According to RPBE, interfacial diffusion of N at the Ir(111)/α-Al2O3(0001) coincidence interface with Al termination (3:1 supercell match, relative rotation 30°, with the strain (-1.1% and -1.1%) applied to Al2O3) (remark: the same calculation in r2SCAN missed its lab check; an idealized interface; the cell's two interfaces act on each other across the thin layer) has a substitutional N energy relative to the most stable N site there of 0.83 eV and a relative energy of interstitial N, referenced to the most stable N state there of 0.00 eV.